Computed values

Within r2SCAN meta-GGA, AgCuVO₄ (No. 62) is found to have a net spin moment of 0.00 μB per atom. Within SevenNet-0+D3(BJ) (machine-learned potential), Al2SeS (P-6m2) is found to have a C44 of 5.44 GPa. WMoN2 (P3m1) (-0.75% biaxial strain in the (0001) plane) was studied in DFT-LDA, where its volume equals 9.7 Å³/atom. Within DFT-LDA, BaSnS2 (P21/c) (+3% biaxial strain in the (010) plane) is found to have a maximum first-shell S–neighbour separation r_max of 2.622 angstrom and an out-of-plane strain ε⊥ for the (010) orientation of -1.871 %.